DFT results

compound, space group, case, theory, remark, isotropic ¹⁷O hyperfine coupling a [MHz], axial ¹⁷O hyperfine coupling b (A∥ = a + 2b) [MHz], quadrupole coupling eQVzz/h of ¹⁷O [MHz], field-gradient asymmetry η, net spin on the atom (in its Voronoi cell) [electrons], net s spin on the atom (in its PAW sphere) [electrons]
α-quartz SiO2, "P3221, #154", "C–C complex (C_Si–C_O), charge -1, spin 1/2, about C1 symmetry, nucleus: O with 1 C at 1.42 Å and 1 Si at 1.61 Å, 2.41 Å from the atom with the most spin", HSE06, this charge is never the stable one, -25.3, -2.76, -9.97, 0.24, 0.018, 0.003